Computed values

[HISS] dangling bond on an As atom bonded to two Ga atoms and one In atom close to the In₀.₅Ga₀.₅As(110)/Al₂O₃ interface, 1.1 Å into the In0.5Ga0.5As from interface 2, the lower (110) face of In0.5Ga0.5As against Al2O3, total charge -1, reaction: As-H + H in a bond of the channel → bare As + H2 (remark: one path at one site in one model; the bonds that change differ from those named; not checked against measurements): energy of the transition state relative to the neutral dangling bond alone, H2 in the gas and an electron at the conduction edge of In0.5Ga0.5As = 2.05 eV